DFT results

At the rev-vdW-DF2 level, C₂H₂_ad → CHC_ad + H_ad on the (010) facet of ScSi terminated by both Sc and Si (axis lengths c < a < b) (remark: this method missed its lab check) shows an intrinsic activation energy of the surface step, from the adsorbed reactant of 0.97 eV and an energy of the activated complex relative to the reactant in the gas phase of -1.13 eV.

At the RPBE//rev-vdW-DF2 level, PF₂O* dissociation to PFO* + F* at the (111) surface of platinum shows an intrinsic activation energy of the surface step, from the adsorbed reactant of 1.74 eV.

At the rev-vdW-DF2 level, the reaction CH2CCH* → CH2* + CHC* on Al-terminated NiAl(100) (remark: this method missed its lab check) shows an intrinsic activation energy of the surface step, from the adsorbed reactant of 1.89 eV.

According to r²SCAN+rVV10//rev-vdW-DF2, the reaction Al(CH3CH(CH2)CH3)(acac)* → Al(CH3CH(CH2)CH3)* + acac* on Al-terminated Ni2Al3(10-11) (acac: acetylacetonate) (remark: the same calculation in rev-vdW-DF2 missed its lab check) has an intrinsic activation energy of the surface step, from the adsorbed reactant of 1.54 eV.

According to RPBE//rev-vdW-DF2, CH₃CH₂OH* dissociation to CH₃CH₂O* + H* on Cl/Mo(110) with 8.9 Cl atoms/nm² (A = 1.12 nm²) (remark: the reactant is unbound in this method, so this means little) has an intrinsic activation energy of the surface step, from the adsorbed reactant of 1.71 eV.

According to optB88-vdW//rev-vdW-DF2, the surface reaction SiCl₃CH₃_ads → SiCl₂CH₃_ads + Cl_ads on C54-type TiSi₂(131) terminated by both Si and Ti atoms (axis convention a < b < c) (remark: the same calculation in rev-vdW-DF2 missed its lab check) has an intrinsic activation energy of the surface step, from the adsorbed reactant of 0.26 eV and an energy of the activated complex relative to the reactant in the gas phase of -0.78 eV.

According to optB88-vdW//rev-vdW-DF2, cleavage of CO₂* into CO* and O* on CoAl(110) with Al/Co termination and 6.6 preadsorbed CO per nm² (A = 0.91 nm²) (remark: the same calculation in rev-vdW-DF2 missed its lab check on clean surfaces' barriers; the layer rearranges into a higher form than its reference, and a lower one may exist) has an intrinsic activation energy of the surface step, from the adsorbed reactant of 0.29 eV, an Ea,rev (from separately adsorbed products) of 1.72 eV and a ΔETS relative to the clean surface (gas-phase reference for both) of 0.30 eV.

At the r²SCAN+rVV10//rev-vdW-DF2 level, the reaction Rh(CH2CHCH2)(CO)2* → Rh(CO)2* + CH2CHCH2* on Si-terminated MnP-type RhSi(011) (axes b < a < c) precovered with 3.8 CH2CHCH2 per nm² (A = 1.58 nm²) (remark: the same calculation in rev-vdW-DF2 missed its lab check on clean surfaces' barriers; the layer has a lower arrangement that the search missed; the saddle has no imaginary mode on a rigid slab; the surface itself rearranges) shows an intrinsic activation energy of the surface step, from the adsorbed reactant of 0.52 eV and a ΔETS relative to the clean surface (gas-phase reference for both) of 1.38 eV.

At the RPBE//rev-vdW-DF2 level, the reaction Ti(CH2)Cl3* → TiCl3* + CH2* on Si/Ti-terminated Ti5Si3(0001) (remark: the program warned about an electronic state; the top lies below the separated reactants or products) shows an intrinsic activation energy of the surface step, from the adsorbed reactant of -0.04 eV.

At the optB88-vdW//rev-vdW-DF2 level, the reaction Ir(hfac)(CO)2* → Ir(hfac)(CO)* + CO* on Ir(211) precovered with 7.7 NH per nm² (1.82 nm² cell, hfac: hexafluoroacetylacetonate) (remark: the same calculation in rev-vdW-DF2 missed its lab check on clean surfaces' barriers; an adsorbed state may be short-lived; it may split as it lands) shows an intrinsic activation energy of the surface step, from the adsorbed reactant of 0.04 eV.

According to RPBE//rev-vdW-DF2, the reaction CH3N(CH3)CH2CH(O)N(CH3)CH3* → CH3N(CH3)CH(O)CHN(CH3)CH3* + H* on Co(0001) has an intrinsic activation energy of the surface step, from the adsorbed reactant of 1.59 eV.

According to r²SCAN+rVV10//rev-vdW-DF2, the reaction Cu(iPr-amd)* → Cu* + iPr-amd* on Al-terminated θ-CuAl2(001) precovered with 2.7 CH3CH(CH2)CH3 per nm² (1.83 nm² cell, iPr-amd: N,N'-diisopropylacetamidinate) (remark: the same calculation in rev-vdW-DF2 missed its lab check on clean surfaces' barriers; the surface itself rearranges; the layer rearranges into a lower form than its reference; counts from the reactant's rearranged layer; the search may have missed a lower arrangement of the layer) has an intrinsic activation energy of the surface step, from the adsorbed reactant of 0.89 eV.

At the RPBE//rev-vdW-DF2 level, the reaction Cu(hfac)(vtms)* → Cu(CF3C(O)CC(CF3)O)(vtms)* + H* on Cu(111) (hfac: hexafluoroacetylacetonate, vtms: vinyltrimethylsilane, SiC5H12) (remark: the reactant is unbound in this method, so this means little) shows an intrinsic activation energy of the surface step, from the adsorbed reactant of 2.83 eV.

At the optB88-vdW//rev-vdW-DF2 level, Si₂H₆* dissociation to SiH₃SiH₂* and H* on the Co/Si-terminated CoSi(100) surface with 13.7 preadsorbed Si atoms per nm² (A = 1.17 nm²) (remark: the same calculation in rev-vdW-DF2 missed its lab check on clean surfaces' barriers) shows an intrinsic activation energy of the surface step, from the adsorbed reactant of 0.58 eV, an Ea,rev (from separately adsorbed products) of 1.67 eV and an energy of the activated complex relative to the reactant in the gas phase of 0.09 eV.

According to rev-vdW-DF2, the reaction Ru(chd)* → Ru(cyclo[CH2CHCHCHCHCH])* + H* on Al/Ru-terminated RuAl(110) (chd: 1,3-cyclohexadiene) (remark: this method missed its lab check; the barrier may be too low, as DFT didn't follow the whole path) has an intrinsic activation energy of the surface step, from the adsorbed reactant of 0.41 eV.

At the RPBE//rev-vdW-DF2 level, the reaction Hf(CH3)2Cp2* → Hf(CH3)2(Cp)* + (Cp)* on Hf/N-terminated HfN(100) (remark: an adsorbed state has a lower form, perhaps behind a barrier; the saddle is mainly another motion than the bond's breaking; the reactant is unbound in this method, so this means little) shows an intrinsic activation energy of the surface step, from the adsorbed reactant of 1.67 eV.

According to r²SCAN+rVV10//rev-vdW-DF2, the decomposition of surface-bound ZrF₄ to surface-bound ZrF₃ and F on Si-terminated ZrSi₂(021) (c < a < b) (remark: the same calculation in rev-vdW-DF2 missed its lab check; an earlier saddle may be higher; only an estimate, as no saddle converged) has an intrinsic activation energy of the surface step, from the adsorbed reactant of 0.51 eV and an energy of the activated complex relative to the reactant in the gas phase of -0.99 eV.

At the r²SCAN+rVV10//rev-vdW-DF2 level, the reaction RhO(EtCp)* → RhO* + (EtCp)* on Rh(211) (remark: the same calculation in rev-vdW-DF2 missed its lab check; a bond is so stretched that an adsorbate may be little more than its pieces; the slab's lower magnetic state isn't used) shows an intrinsic activation energy of the surface step, from the adsorbed reactant of 0.41 eV.

At the rev-vdW-DF2 level, the reaction Co(iPr-amd)2* → Co(CH3CH(CH3)NC(CH2)NCH(CH3)CH3)(iPr-amd)* + H* on Si-terminated CoSi2(111) precovered with 4.0 I per nm² (1.49 nm² cell, iPr-amd: N,N'-diisopropylacetamidinate) (remark: this method missed its lab check on clean surfaces' barriers) shows an intrinsic activation energy of the surface step, from the adsorbed reactant of 1.67 eV.

At the RPBE//rev-vdW-DF2 level, the reaction Ru(EtCp)(dmpd)* → Ru(cyclo[C(CHCH3)CHCHCHCH])(dmpd)* + H* on Ru(0001) precovered with 7.5 CO per nm² (1.59 nm² cell, dmpd: 2,4-dimethylpentadienyl) (remark: the reactant is unbound in this method, so this means little) shows an intrinsic activation energy of the surface step, from the adsorbed reactant of 0.47 eV.

At the RPBE//rev-vdW-DF2 level, Hf(CH₃O)(CH₃)* → Hf(CH₃O)* + CH₃* on HfSi(210) (Si-term., b < c < a) shows an intrinsic activation energy of the surface step, from the adsorbed reactant of 1.55 eV.

At the rev-vdW-DF2 level, HBr* decomposition into Br* and H* on the Al-terminated (110) surface of D0₂₃-structured ZrAl₃ (remark: this method missed its lab check) shows an intrinsic activation energy of the surface step, from the adsorbed reactant of 0.07 eV and an energy of the activated complex relative to the reactant in the gas phase of -0.24 eV.

At the r²SCAN+rVV10//rev-vdW-DF2 level, the reaction Ni(CH3CH(CH3)NCHCHNC(CH3)CH3)(iPr-dad)* → Ni(iPr-dad)* + CH3CH(CH3)NCHCHNC(CH3)CH3* on Ni(111) (iPr-dad: 1,4-diisopropyl-1,4-diazabutadiene) (remark: the same calculation in rev-vdW-DF2 missed its lab check; its magnetic state may differ from rev-vdW-DF2's; close to its periodic image, so may depend on the cell's size; the saddle has no imaginary mode on a rigid slab) shows an intrinsic activation energy of the surface step, from the adsorbed reactant of 1.28 eV.

At the rev-vdW-DF2 level, MoCl₅(ads) → MoCl₄(ads) + Cl(ads) on Si-terminated tetragonal MoSi₂(112), CH₃-precovered at 6.5 nm⁻² (A = 1.24 nm²) (remark: this method missed its lab check on clean surfaces' barriers; the surface itself rearranges; includes a transfer of charge that depends on the cell, and is probably overstated; it may split as it lands; the layer has a lower arrangement that the search missed; may include a further rebuilding of the surface) shows an intrinsic activation energy of the surface step, from the adsorbed reactant of 0.59 eV.